First-principles data

formula, symmetry, case, method, remark, result
"wurtzite ZnO (11-20) slab model (space group P63mc, 10 cation layers, no substrate)", -, NH3 coverage of 1 per 29 Å² on each side, PBEsol on r2SCAN+rVV10 geometries, not checked against measurements, "γ_surf (mean of both faces, relative to the crystal and free NH3 at 0 K) 0.27 J/m²; formation energy from bulk wurtzite (P63mc) and free NH3 molecules at 0 K 48.8 meV per cation; ΔE_ads per NH3 vs. the bare slab (exothermic if negative) -1.413 eV"
a free-standing (101) film of 12 cation layers cut from polar orthorhombic (Pca21) Hf0.5Zr0.5O2, -, "polar axis c, Hf and Zr in alternate planes, with 1 × (F⁻ added on the positive face and O replaced by F on the negative face) per 37 Å² cell", r2SCAN+rVV10, not checked against measurements, "γ_surf (mean of both faces, relative to the crystal and free HF and H2O at 0 K) 1.28 J/m²; E_form referenced to monoclinic P21/c bulk and free molecular HF and H2O at 0 K 283.0 meV per cation; parent bulk phase energy with the monoclinic (P21/c) bulk set to zero 38.7 meV per cation; energy change ΔE on adding charges to the faces of the bare film by uptake of HF and loss of H2O (per pair, negative when favoured) -4.825 eV; vacuum level of the positively polarized surface relative to the negatively polarized surface -0.30 eV; ΔIP vs. bare film (bulk VBM reference, mean of both surfaces) 0.50 eV"
a free-standing (101) film of 4 cation layers cut from tetragonal (P42/nmc) HfO2, -, "indexed on a 3.6 × 3.6 × 5.2 Å cell, bare", r2SCAN+rVV10, not checked against measurements, γ_surf (mean of both faces) 1.55 J/m²; total energy relative to the bulk m-phase (P21/c) 669.2 meV per cation; parent bulk phase energy with the monoclinic (P21/c) bulk set to zero 127.8 meV per cation; absolute difference in E_vac between the top and bottom surfaces 0.00 eV
vacuum-separated ZrO2 (011) slab containing 6 cation layers and constructed from the monoclinic structure (space group P21/c), -, uncovered surfaces, LDA on r2SCAN+rVV10 geometries, not checked against measurements, γ_surf (mean of both faces) 1.68 J/m²; total energy relative to the bulk m-phase (P21/c) 664.5 meV per cation; absolute difference in E_vac between the top and bottom surfaces 0.00 eV
"substrate-free ultrathin film of anatase-type TiO2 (parent space group I41/amd, (001) orientation, 6 cation layers)", -, "2×2 cell, with 1 × (O replaced by 2 Cl) on each face per 57 Å² cell", PBEsol on r2SCAN+rVV10 geometries, not checked against measurements, "γ_surf (mean of both faces, relative to the crystal and free HCl and H2O at 0 K) 0.64 J/m²; ΔE_rxn per O exchanged for 2 Cl (clean-slab reference, HCl consumed, H2O formed, negative if favored) -1.622 eV; absolute difference in E_vac between the top and bottom surfaces 0.00 eV"
cubic Cu (copper), Fm-3m, "(11 9 -1) free surface, unreconstructed (110) vicinal", r2SCAN+rVV10 on rescaled PBEsol geometries, not checked against measurements, γ_surf 2.14 J/m²
WSi2 (tungsten silicide), -, "(1 1 -1) free surface, C11b structure, unreconstructed, vicinal to (110), second lowest-energy edge termination in PBEsol at midway chemical potentials, whose least coordinated atom is Si with 5 neighbours, stoichiometric", RPBE on rescaled PBEsol geometries, not checked against measurements, γ_surf 2.20 J/m²
a free-standing (101) film of 4 cation layers cut from rutile (P42/mnm) SnO2, -, bare, one-shot HSE06 on r2SCAN+rVV10 orbitals and geometries, not checked against measurements, γ_surf (mean of both faces) 1.63 J/m²; relative energy with respect to the bulk rutile phase (P42/mnm) 693.2 meV per cation